Task: estimate the AM05 result for the (100) face of monoclinic RuCo2Ni2 in C2/m (film thickness 10.8 Å).
Answer: average DOS within approximately ±0.2 eV of the Fermi level 1.626 states/eV per atom, electron spin polarization in an energy window around EF -24.75 % and largest single-site spin moment (m_max) 1.538 μB

Task: estimate the HSE06 hybrid DFT result for tetragonal Fe2NiAs in I4/mmm.
Answer: average DOS within approximately ±0.2 eV of the Fermi level 0.223 states/eV per atom, electron spin polarization in an energy window around EF -2.98 % and largest single-site spin moment (m_max) 3.097 μB

Task: estimate the vdW-DF3-opt2 result for the (101) face of tetragonal Hf2Ti4In2C in I4/mmm (film thickness 4.9 Å).
Answer: average DOS within approximately ±0.2 eV of the Fermi level 1.466 states/eV per atom

Q: What does DFT (PBEsol) give for the (11-20) face of hexagonal ScPdGa in P-6m2 (film thickness 13.1 Å)?
A: The average DOS within approximately ±0.2 eV of the Fermi level is 0.711 states/eV per atom.

Task: estimate the BEEF-vdW result for the (100) face of tetragonal FeIr2Rh in I-4m2 (film thickness 3.8 Å).
Answer: average DOS within approximately ±0.2 eV of the Fermi level 1.161 states/eV per atom, electron spin polarization in an energy window around EF -5.30 % and largest single-site spin moment (m_max) 3.078 μB

Q: What does rev-vdW-DF2 give for a freestanding sheet of monoclinic ordered Hf0.4Zr0.6Se0.8Te1.2 in Cm (thickness 1 layer)?
A: The average DOS within approximately ±0.2 eV of the Fermi level is 0.199 states/eV per atom.

Task: estimate the r2SCAN meta-GGA result for the (100) face of tetragonal TaMo in P4/nmm (film thickness 6.4 Å) (remark: doubtful).
Answer: average DOS within approximately ±0.2 eV of the Fermi level 1.001 states/eV per atom

Task: estimate the DFT-LDA result for hexagonal Ru2CoNi in P-6m2.
Answer: average DOS within approximately ±0.2 eV of the Fermi level 1.190 states/eV per atom, average Fermi velocity 3.186 10⁵ m/s, electron spin polarization in an energy window around EF 7.38 % and largest single-site spin moment (m_max) 0.731 μB

Q: What does optPBE-vdW give for trigonal Pd2Ga2Al in P-3m1?
A: The average DOS within approximately ±0.2 eV of the Fermi level is 0.249 states/eV per atom.

Task: estimate the r2SCAN+rVV10 result for the (001) face of tetragonal CoSn4 in I41/acd (film thickness 11.5 Å) (remark: doubtful).
Answer: average DOS within approximately ±0.2 eV of the Fermi level 0.542 states/eV per atom

Task: estimate the DFT-LDA result for the (110) face of tetragonal Ir4Al in I4/m (film thickness 8.5 Å).
Answer: average DOS within approximately ±0.2 eV of the Fermi level 0.748 states/eV per atom

Q: What does r2SCAN meta-GGA give for the (010) face of orthorhombic NbW2Mo in Immm (film thickness 6.7 Å)?
A: The average DOS within approximately ±0.2 eV of the Fermi level is 0.943 states/eV per atom.